DFT results

formula & symmetry & case & method & remark & Ta 4f binding energy minus that of tantalum substituting for tin in charge state +1 [eV] & initial-state term of ΔE$_{B}$(Ta 4f) (reference: Ta on the Sn site, defect charge +1) [eV] & Ta 4f XPS shift due to final-state effects (referenced to tantalum substituting for tin in the +1 charge state) [eV] \\
\hline
rutile stannic oxide & P4$_{2}$/mnm & Ta–N defect pair (Ta$_{\mathrm{Sn}}$–N$_{\mathrm{O}}$), charge 0, atom: Ta with 1 N at 1.89 Å and 5 O at 2.01 to 2.15 Å, part of the defect & r²SCAN ΔSCF & such values missed their lab check, which had only other elements; the frozen core may make Ta's shifts 10 to 20% too large & -1.24 & -1.18 & -0.06 \\